Compound & Space group & System & Functional & Remark & Result & lab value \\
\hline
tetragonal MoAlN & No. 129 & constrained to the NbAlN lattice & DFT-r2SCAN & - & DOS near E_F (about ±0.2 eV) 0.511 states/eV per atom & - \\
L12 FeNi3 & Pm-3m & - & rSCAN & - & magnetic moment 1.31 μB per atom & saturation moment per atom = 1.22 μB (single crystal, 300 K, atomically ordered, volume magnetization) \\
rhombohedral GaAsP2S6 & No. 146 & - & rVV10 & doubtful: the cell is unstable against strain in DFT & stiffness matrix element C11 35.13 GPa; stiffness matrix element C12 61.14 GPa; stiffness matrix element C13 8.24 GPa; stiffness matrix element C33 28.25 GPa; stiffness matrix element C44 6.04 GPa & - \\
cubic AlF3 & - & uniaxially strained by +3% along [001] & GW (G0W0@LDA) & - & computed direct gap E_g,dir 12.96 eV & unstrained AlF3 (R-3c): band gap = 11.0 eV (approximate value) \\